- Ba2ZnAs2 (Ibam): HSE06 with spin–orbit coupling intrinsic carrier concentration ni at T = 600 K 2e+15 cm⁻³, intrinsic carrier concentration ni at T = 900 K 1.6e+17 cm⁻³
- SrLa3VO8 (Cmcm): r²SCAN (remark: has imaginary modes) high-frequency relative permittivity 3.91, optical index n 1.98, optical birefringence 0.061, sub-bandgap reflectance 0.108, electronic polarizability αe 24.8 Å³ per formula unit, maximum polar LO phonon wavenumber 891 1/cm
- Cs2B12H12 (Fm-3), holes: r2SCAN with spin–orbit coupling (remark: The holes are so heavy that they may hop rather than move in bands, which the calculation assumes) Seebeck coefficient (1e+18 cm⁻³ doping, 600 K) 992 uV/K, Seebeck coefficient (1e+19 cm⁻³ doping, 600 K) 794 uV/K, Seebeck coefficient (1e+20 cm⁻³ doping, 600 K) 595 uV/K, Seebeck coefficient (1e+21 cm⁻³ doping, 600 K) 397 uV/K
- titanium niobium oxide (Cm): r²SCAN average high-frequency dielectric constant ε∞ 5.14
- Ca2RhSnO6 (P21/c), at 600 kelvin: r²SCAN phonon frequency at which cumulative κ_lat reaches 50% of the total 81 1/cm, phonon frequency at which cumulative κ_lat reaches 90% of the total 219 1/cm
- Sc2In4O9 (P-3c1): r²SCAN Sc RMS displacement per axis at 0 K 0.040 angstrom, In RMS displacement per axis at 0 K 0.032 angstrom, O RMS displacement per axis at 0 K 0.054 angstrom
- silicon monosulfide (Cmc21), at 300 kelvin: r2SCAN+rVV10 κL 13 W m-1 K-1, κ_lat without phonon-isotope scattering 13 W m-1 K-1, lattice thermal conductivity of a polycrystal with 100 nm grains 9.6 W m-1 K-1, phonon thermal diffusivity 8.3 mm²/s, CV 1.52 MJ/(m³ K), mode-heat-capacity-weighted average anharmonic linewidth as a percentage of frequency 2.0
- V3B2 (P4/mbm): r²SCAN directionally averaged linear thermal expansion coefficient αL at 1000 K 7.3 ppm/°C, directionally averaged linear thermal expansion coefficient αL at 1300 K 7.5 ppm/°C
- Sc2SiO4(CO3) (P-1), hole transport: r2SCAN with spin–orbit coupling (remark: The holes are so heavy that they may hop rather than move in bands, which the calculation assumes) Seebeck coefficient (1e+18 cm⁻³ doping, 900 K) 802 uV/K, Seebeck coefficient (1e+19 cm⁻³ doping, 900 K) 603 uV/K, Seebeck coefficient (1e+20 cm⁻³ doping, 900 K) 404 uV/K, Seebeck coefficient (1e+21 cm⁻³ doping, 900 K) 202 uV/K
- BaIn2P2 (P21/m), CB electrons: HSE06 with spin–orbit coupling (S²σ/τ)_max at T = 300 K 4.5 ×10¹⁰ W/(m K² s), (S²σ/τ)_max at T = 600 K 10 ×10¹⁰ W/(m K² s), (S²σ/τ)_max at T = 900 K 16 ×10¹⁰ W/(m K² s)
- BaHf2O5 (C2/m): r²SCAN theoretical smallest direct gap 4.39 eV, theoretical band gap including spin-orbit coupling 4.09 eV
- Hf2Pd2GaSb (I-42d): r²SCAN frequency ω of the strongest infrared-active mode 186 1/cm, intensity of the strongest IR band 242 km/mol, infrared intensity sum 936 km/mol, maximum polar LO phonon wavenumber 214 1/cm
- Zr4Pt2N (Fd-3m): r²SCAN Zr RMS displacement per axis at 0 K 0.035 angstrom, Pt RMS displacement per axis at 0 K 0.032 angstrom, N RMS displacement per axis at 0 K 0.054 angstrom
- ordered Sr0.8Ca0.2O (I4/m): r²SCAN (remark: without LO-TO splitting) ω_max(Γ) 377 1/cm
- boron subphosphide (R-3m): r²SCAN Frohlich parameter (hole) 0.054, Fröhlich α for electrons 0.046
- CaBi2O4 (Imma), hole transport: HSE06 with spin–orbit coupling (S²σ/τ)_max at T = 300 K 10 ×10¹⁰ W/(m K² s), (S²σ/τ)_max at T = 600 K 21 ×10¹⁰ W/(m K² s), (S²σ/τ)_max at T = 900 K 28 ×10¹⁰ W/(m K² s)
- CaRh2B2 (Fddd), CB electrons: HSE06 with spin–orbit coupling (S²σ/τ)_max at T = 300 K 0.0011 ×10¹⁰ W/(m K² s), (S²σ/τ)_max at T = 600 K 0.19 ×10¹⁰ W/(m K² s), (S²σ/τ)_max at T = 900 K 0.76 ×10¹⁰ W/(m K² s)
- Mn2InTaO6 (R3): r2SCAN+U cV(298 K) 0.396 J/(g K)
- Mg14ZnNiO16 (P4/mmm), at 600 kelvin: r2SCAN+U percentage ratio of third-order to harmonic forces under classical thermal sampling 19, percentage of the inverse lifetime of heat-carrying phonons due to four-phonon collisions 12
- LuCuS2 (P3m1): r²SCAN (remark: signs depend on the cell's orientation) lattice contribution to the linear electro-optic coefficient r33 -0.12 pm/V, lattice contribution to the linear electro-optic coefficient r22 -1.21 pm/V, lattice contribution to the linear electro-optic coefficient r51 0.96 pm/V, lattice contribution to the linear electro-optic coefficient r13 0.50 pm/V
- LuRh3C (Pm-3m): r2SCAN with spin–orbit coupling (remark: The undoped crystal's own electrons and holes change the coefficient by 10 μV/K or more up to 10²⁰ per cm³ at 300 K, up to 10²¹ at 600 K and up to 10²¹ at 900 K, and the second set's often at heavier doping and lower temperature too. Those values, of which some even have their sign reversed, hang on the overlap, and on giving electrons and holes the same relaxation time. r2SCAN can close a real gap. HSE06 gives these bands no gap) undoped Seebeck coefficient at 300 K in the density-of-states scattering model 42 uV/K, undoped Seebeck coefficient at 600 K in the density-of-states scattering model 38 uV/K, undoped Seebeck coefficient at 900 K in the density-of-states scattering model 22 uV/K
- BaCaLaSbO6 (P-1): r²SCAN frequency ω of the strongest infrared-active mode 603 1/cm, intensity of the strongest IR band 1140 km/mol, infrared intensity sum 8409 km/mol, maximum polar LO phonon wavenumber 715 1/cm
- 6R-lead iodide, CB electrons: HSE06 with spin–orbit coupling (S²σ/τ)_max at T = 300 K 5.8 ×10¹⁰ W/(m K² s), (S²σ/τ)_max at T = 600 K 13 ×10¹⁰ W/(m K² s), (S²σ/τ)_max at T = 900 K 19 ×10¹⁰ W/(m K² s)
- ABBF (R3), hole transport: HSE06 with spin–orbit coupling Seebeck coefficient (1e+18 cm⁻³ doping, 900 K) 831 uV/K, Seebeck coefficient (1e+19 cm⁻³ doping, 900 K) 633 uV/K, Seebeck coefficient (1e+20 cm⁻³ doping, 900 K) 434 uV/K, Seebeck coefficient (1e+21 cm⁻³ doping, 900 K) 238 uV/K